Simulation summary

When an O vacancy with added 2 H near the interface of SiO2 on Si0.75Ge0.25(001) strained to Si (d_int = 0.3 Å (in Si0.75Ge0.25, from interface #1)) is calculated with HISS (remark: one site in one model; one charge is only metastable; the same calculation in HSE06 missed its lab check), the +2/0 trap level above the Si0.75Ge0.25 valence band edge is -0.78 eV and the +1/0 trap level above the Si0.75Ge0.25 valence band edge is -1.96 eV.